DFT results

monoclinic Bi2AsS2 (C2/m, No. 12), (010) facet, slab thickness = 6.1 Å; HSE; ⟨d_NN⟩: 2.462 Å; separation of the film's two opposite outermost atomic planes: 4.757 Å; shortest nearest-neighbor distance: 2.232 Å
monoclinic HgZn2S3 (P21, No. 4), (110) facet, slab thickness = 11.4 Å; r²SCAN+D3(BJ); electron affinity χ: 4.2 eV
orthorhombic Sc3CoAg2 (Cmmm, No. 65), (010) facet, slab thickness = 6.8 Å; r²SCAN; γ_surf: 1.4 J m⁻²
monoclinic ZrCu5Al7 (C2, No. 5), neutral copper vacancy (next to 7 Al and 3 Cu), pure-element reservoirs, 26-atom supercell; OFR2 (remark: doubtful: it includes the strain energy of another functional's geometry); formation enthalpy: 1.0 eV
Y5PdCu4 (P4/mmm), (110) surface, 9.7 Å film; HSE; E_vac − E_F: 3.2 eV
hexagonal NbAu2 (P6/mmm, No. 191), zinc replacing niobium, site fraction 1/9; N12; density of states within about 0.4 eV of the Fermi energy: 0.445 states/eV per atom
orthorhombic Pb3S2Se (Immm, No. 71), (100) facet, slab thickness = 8.4 Å; LAK; electron affinity χ: 3.1 eV
ZrTiSe4 (P2/m), Mo substituting for Zr, 1 in 4; r²SCAN+rVV10; unit-cell edge length a: 6.120 Å; lattice parameter b: 3.622 Å; c lattice constant: 6.292 Å; average distance from the dopant site to its 6 nearest neighbors: 2.600 Å; change in average atomic volume: -2.475 %
orthorhombic TiTaRu2 (Cmmm, No. 65), nickel replacing ruthenium (site 1 of 2), site fraction 1/12; r²SCAN; unit-cell edge length a: 6.222 Å; lattice parameter b: 18.65 Å; c lattice constant: 3.095 Å; average distance from the dopant site to its 14 nearest neighbors: 2.867 Å; change in average atomic volume: -0.576 %
hexagonal Ta5MoN6 (P-6, No. 174), neutral nitrogen vacancy, 36-atom supercell; HISS; density of states within about 0.4 eV of the Fermi energy: 0.156 states/eV per atom
orthorhombic Fr2Li2ZnHgSe4 (C222, No. 21); GGA-PBEsol; K_0: 27 GPa
orthorhombic PbTi2O5 (Pmmn, No. 59), (100) facet, slab thickness = 3.7 Å; r²SCAN; electron affinity χ: 2.8 eV
Hf4TiS10 (P-3m1), Sb substituting for Ti, 1 in 4; DD-RSH-CAM (remark: doubtful); M_tot per cell: 0.500 μB; highest spin moment of any atom: 0.073 μB
monoclinic Ru3Pd4 (C2/m, No. 12); BEEF-vdW; enthalpy of formation: 0.2 eV atom⁻¹
tetragonal Cs2GeBr4ClI (I4mm, No. 107); LDA (remark: doubtful: it includes the strain energy of another functional's geometry); enthalpy of formation: -1.4 eV atom⁻¹
tetragonal Ta4CoSi (P4/mcc, No. 124), (101) facet, slab thickness = 7.7 Å; HISS; E_vac − E_F: 4.3 eV
monoclinic Ta3NbNi4Si4 (Pm, No. 6); GGA-PBEsol; density of states within about 0.4 eV of the Fermi energy: 0.574 states/eV per atom; G_Hill: 104.7 GPa; Hill-averaged Young's modulus: 273.3 GPa; highest Γ-point phonon frequency of the simulation cell: 431.1 1/cm; alloy formation enthalpy from the Pnma parent compounds NbNiSi and TaNiSi: -0.760 meV/atom; Voigt-Reuss-Hill Poisson ratio ν_VRH: 0.305
MgScNi (P4/mmm), neutral Ni vacancy, 24-atom cell; r²SCAN-L; density of states within about 0.4 eV of the Fermi energy: 0.685 states/eV per atom
cubic HfU3N4 (Pm-3m, No. 221); LDA; K_0: 265 GPa
hexagonal Mg2RuSn (P63/mmc, No. 194), (0001) facet, slab thickness = 8.6 Å; MS-B86bl; E_vac − E_F: 3.1 eV
rhombohedral NbPo2H (R3m, No. 160); MS-B86bl; effective mass of electrons: 0.39 m0
AgNi2GaF8 (Cmmm); SevenNet-0 (machine-learned potential); K_0: 91 GPa
rhombohedral Be3ZnTeS3 (R3m, No. 160); optPBE-vdW; polycrystalline longitudinal sound velocity: 6.078 km/s; v_t (polycrystal): 3.553 km/s; Debye temperature derived from elastic moduli: 447.2 K
monoclinic MoTlOCl4 (C2, No. 5), two-dimensional crystal, 2L; HSE12s; highest spin moment of any atom: 0.509 μB